Computed values

According to HSE06+D3(BJ), a thin (010)-oriented layer of CaSb2 (approximately 9 Å thick, with Cd on the outermost Ca sites) has a computed energy band gap of 0.00 eV.
According to EAM (force field), FeCoNi (I4mm) has an atomic volume of 11.2 Å³/atom.